Within Boltzmann equation in r2SCAN, CdGaAsS (R3m) is found to have a proportion of κ<sub>L</sub> due to wave-like phonon tunnelling at 300 K (Boltzmann equation, r2SCAN) of 0.45 %, a max-to-min anisotropy ratio of the phonon thermal conductivity at 300 K from r²SCAN BTE calculations of 1.21, a κ<sub>lat</sub> along the lowest-conductivity axis (T = 300 K, BTE, r²SCAN) of 12.13 W/(m·K), a r2SCAN Boltzmann-equation mean phonon linewidth relative to frequency at 300 K of 0.93 % and an isotropic average of the lattice thermal conductivity at 300 K at the r2SCAN level of 13.8 W/(m·K). Ga<sub>2</sub>TeSe<sub>2</sub> (I4<sub>1</sub>md) was studied in Boltzmann equation in r2SCAN+rVV10, where its proportion of κ<sub>L</sub> due to wave-like phonon tunnelling at 300 K (Boltzmann equation, r2SCAN) equals 2.21 %, its max-to-min anisotropy ratio of the phonon thermal conductivity at 300 K from r²SCAN BTE calculations equals 1.04, its κ<sub>lat</sub> along the lowest-conductivity axis (T = 300 K, BTE, r²SCAN) equals 3.01 W/(m·K), its r2SCAN Boltzmann-equation mean phonon linewidth relative to frequency at 300 K equals 1.12 % and its average κ<sub>lat</sub> (r2SCAN+vdW, 300 K) equals 3.1 W/(m·K). Within Boltzmann equation in r2SCAN, In<sub>6</sub>MoO<sub>12</sub> (R-3) is found to have a proportion of κ<sub>L</sub> due to wave-like phonon tunnelling at 300 K (Boltzmann equation, r2SCAN) of 34.13 %, a r2SCAN anisotropy ratio (max/min) of the lattice thermal conductivity κ<sub>L</sub> at 300 K of 1.2, a κ<sub>lat</sub> along the lowest-conductivity axis (T = 300 K, r²SCAN) of 2.07 W/(m·K), an average frequency-normalised phonon broadening at 300 K at the r2SCAN level of 5.9 % and a mean κ<sub>lat</sub> at T = 300 K obtained by solving the phonon Boltzmann equation with r2SCAN force constants of 2.21 W/(m·K). AgZn<sub>2</sub>InS<sub>4</sub> (I-42m) was studied in Boltzmann equation in r2SCAN, where its proportion of κ<sub>L</sub> due to wave-like phonon tunnelling at 300 K (Boltzmann equation, r2SCAN) equals 2.91 %, its r2SCAN anisotropy ratio (max/min) of the lattice thermal conductivity κ<sub>L</sub> at 300 K equals 1.04, its κ<sub>lat</sub> along the lowest-conductivity axis (T = 300 K, r²SCAN) equals 3.47 W/(m·K), its average frequency-normalised phonon broadening at 300 K at the r2SCAN level equals 1.4 % and its mean κ<sub>lat</sub> at T = 300 K obtained by solving the phonon Boltzmann equation with r2SCAN force constants equals 3.56 W/(m·K). chalcopyrite BeSnAs<sub>2</sub> was studied in Boltzmann equation in r2SCAN, where its proportion of κ<sub>L</sub> due to wave-like phonon tunnelling at 300 K (Boltzmann equation, r2SCAN) equals 0.41 %, its max-to-min anisotropy ratio of the phonon thermal conductivity at 300 K from r²SCAN BTE calculations equals 1.11, its κ<sub>lat</sub> along the lowest-conductivity axis (T = 300 K, r²SCAN) equals 24.0 W/(m·K), its r2SCAN Boltzmann-equation mean phonon linewidth relative to frequency at 300 K equals 0.27 % and its mean κ<sub>lat</sub> at T = 300 K obtained by solving the phonon Boltzmann equation with r2SCAN force constants equals 25.80 W/(m·K). Within Boltzmann equation in r2SCAN, MgCdO<sub>2</sub> (R-3m) is found to have a proportion of κ<sub>L</sub> due to wave-like phonon tunnelling at 300 K (Boltzmann equation, r2SCAN) of 3.80 %, a max-to-min anisotropy ratio of the phonon thermal conductivity at 300 K from r²SCAN BTE calculations of 1.12, a κ<sub>lat</sub> along the lowest-conductivity axis (T = 300 K, BTE, r²SCAN) of 8.11 W/(m·K), a r2SCAN Boltzmann-equation mean phonon linewidth relative to frequency at 300 K of 2.54 % and an isotropic average of the lattice thermal conductivity at 300 K at the r2SCAN level of 8.74 W/(m·K). Within Boltzmann equation in r2SCAN, Zn2Si2SbAs3 (C2) is found to have a proportion of κ<sub>L</sub> due to wave-like phonon tunnelling at 300 K (Boltzmann equation, r2SCAN) of 0.42 %, a max-to-min anisotropy ratio of the phonon thermal conductivity at 300 K from r²SCAN BTE calculations of 1.11, a κ<sub>lat</sub> along the lowest-conductivity axis (T = 300 K, BTE, r²SCAN) of 15.77 W/(m·K), a r2SCAN Boltzmann-equation mean phonon linewidth relative to frequency at 300 K of 0.53 % and a mean κ<sub>lat</sub> at T = 300 K obtained by solving the phonon Boltzmann equation with r2SCAN force constants of 16.52 W/(m·K). Within Boltzmann equation in r2SCAN, SrZnOS (strontium zinc oxysulfide) (P6<sub>3</sub>mc) is found to have a proportion of κ<sub>L</sub> due to wave-like phonon tunnelling at 300 K (Boltzmann equation, r2SCAN) of 1.34 %, a max-to-min anisotropy ratio of the phonon thermal conductivity at 300 K from r²SCAN BTE calculations of 1.19, a κ<sub>lat</sub> along the lowest-conductivity axis (T = 300 K, BTE, r²SCAN) of 5.15 W/(m·K), a r2SCAN Boltzmann-equation mean phonon linewidth relative to frequency at 300 K of 1.90 % and an isotropic average of the lattice thermal conductivity at 300 K at the r2SCAN level of 5.82 W/(m·K).